Computed values

Within DFT-r2SCAN, LuNbSe4 (C2/c) (-1% biaxial strain in the (001) plane) is found to have a lattice constant a of 7.995 Å, a lattice constant b of 13.88 Å, a lattice constant c of 6.424 Å, a density of 6.748 g/cm³, a mean distance to the nearest neighbour of 2.570 Å and a shortest distance from Se to its first shell of neighbours of 2.438 Å. Al3BN2P2 (P3m1) was studied in SevenNet-l3i5 (machine-learned potential), where its lowest optical phonon at the zone centre (negative if imaginary) equals 75.75 cm⁻¹. CuMoO4 (Cmmm) was studied in DFT-PBEsol, where its net moment equals 0.05 μB per atom. Within rev-vdW-DF2, ClISn (Pnma) (uniaxial strain ε = +0.5% along [010]) is found to have an energy relative to the unstrained cell of 0.059 meV/atom and a uniaxial stress, positive in tension of 0.123 GPa. CN (Pnnm) (external pressure of 16 GPa) was studied in DFT-HSE06, where its theoretical smallest direct gap equals 6.315 eV and its hole mass (harmonic mean over directions) equals 0.649 m_e. Mo3Se2SnTe6 (P3m1) was studied in BEEF-vdW, where its energy of formation equals -0.20 eV per atom. Within AM05, AlInTi2 (P4/mmm) is found to have a lowest optical phonon at the zone centre (negative if imaginary) of 117.5 cm⁻¹. AuMg3Rh4 (I4_1/amd) (external pressure of 5 GPa) was studied in DFT-r2SCAN, where its lattice constant a equals 6.166 Å, its lattice constant c equals 12.17 Å, its density equals 9.781 g/cm³, its mean distance to the nearest neighbour equals 2.633 Å, its shortest distance from Au to its first shell of neighbours equals 2.708 Å and its longest distance from Au to its first shell of neighbours equals 3.085 Å.